Computed values

[optB88-vdW//rev-vdW-DF2] the reaction CFO* → CF* + O* on Rh(111) (remark: not checked against measurements): energy of reaction with all species adsorbed separately = -0.21 eV